Computed values

1. bare Rh(111), surface Rh atom (bonded to 9 Rh, and to C of the adsorbate; 0.1 Å above the adsorbate-free surface's top heavy atom; one of 2 alike) beside reacted CH2 (split into CH (on Rh) and H (on Rh)), coverage 1.01 per nm²: PBEsol ΔSCF on r2SCAN+rVV10 geometries (remark: other products may be lower) core-level Rh 3d5/2 binding energy (from the Fermi level, calibrated to one measured line) 307.07 eV, core-level Rh 3d5/2 binding-energy shift (relative to the substrate's own line) -0.14 eV